First-principles data

Task: estimate the CCSD(T)//ωB97X-D3(BJ) result for the gas-phase dissociative electron attachment e⁻ + Sn(O)Me2 → SnMe2 + O⁻ (remark: not checked against measurements).
Answer: thermodynamic threshold energy at 0 K 2.33 eV

Q: What does ωB97M-V//ωB97X-D3(BJ) give for the gas-phase dissociative ionization e⁻ + AlMeEt → AlEt⁺ + CH3 + 2 e⁻ (remark: not checked against measurements)?
A: The thermodynamic threshold energy at 0 K is 9.24 eV.